First-principles data

DFT-LDA gives the (10-11) surface plane of Ag1 Al1 (space group R-3m) (t_film = 10.2 Å) (remark: doubtful: it includes the strain energy of another functional's geometry) a surface energy of 1.11 J/m2.
DFT (PBE) gives a Nb-for-Hf substitution (site 1 of 3) in Hf3 P2 (space group Pnma) (on 1 of 24 sublattice sites) a density of states within about 0.4 eV of the Fermi level of 0.452 states/eV per atom.
HSE06@PBE predicts that a sheet of Sn2ZrPtTe2S2Se4 (remark: doubtful) has an ionization energy of 5.39 eV.
DFT (PBEsol) gives a Zn-for-In substitution (site 4 of 4) in Al1 As2 In4 P3 (space group R3m) (with 25% zinc) a lattice constant a of 4.081 Å, a lattice constant c of 50.09 Å, a mean distance from the doped site to its 4 nearest neighbours of 2.437 Å and a change in volume per atom of -5.160 %.
DFT (r2SCAN) predicts that a neutral Mo vacancy in cubic perovskite BaMoO3 (space group Pm-3m) (35-atom cell) has a mean outward shift of the defect site's first shell of neighbours of 0.215 Å and a largest shift of a host atom of 0.215 Å.
DFT-LDA gives the (11-20) surface plane of C2 Nb1 Ta1 (space group R-3m) (t_film = 6.2 Å) a work function of 4.44 eV.
DFT (PBE) gives the (11-20) surface plane of As1 Ga1 In1 Sb1 (space group R3m) (t_film = 4.4 Å) a calculated smallest direct gap of 1.442 eV.
DFT (PBE) predicts that Hf1 Ni1 P1 Zr1 (space group P2₁/m) has a lattice constant a of 5.237 Å, a lattice constant b of 3.619 Å, a lattice constant c of 7.441 Å, a density of 9.013 g/cm³, a mean distance to the nearest neighbour of 2.496 Å and a β of the conventional cell of 110.2 °.